Computed values

According to r2SCAN+rVV10, a free-standing (110) film of 16 cation layers cut from polar orthorhombic (Pca21) HfO2 (polar axis c, bare) (remark: not checked against measurements) has an interlayer spacing between cation layers 1 and 2 (numbered from the surface, averaged over both faces) of 1.300 Å, an interlayer spacing between cation layers 2 and 3 (numbered from the surface, averaged over both faces) of 2.199 Å, an interlayer spacing between cation layers 3 and 4 (numbered from the surface, averaged over both faces) of 1.498 Å, an interlayer spacing between cation layers 4 and 5 (numbered from the surface, averaged over both faces) of 2.079 Å, an interlayer spacing between cation layers 5 and 6 (numbered from the surface, averaged over both faces) of 1.553 Å and an interlayer spacing between cation layers 6 and 7 (numbered from the surface, averaged over both faces) of 2.052 Å.

According to r2SCAN+rVV10, an isolated slab with 2 metal-atom layers built from bulk ferroelectric Pca21 ZrO2 in the (111) orientation (polar axis [001], (1×2) surface cell of 92 Å², 1 O²⁻ per cell transferred from the P− to the P+ surface, signs refer to the as-cut polarization) (remark: not checked against measurements; the film left that phase as it relaxed, and what it became depends on the search) has a distance between cation planes 1 and 2, counting from the positively polarised side of 2.983 Å.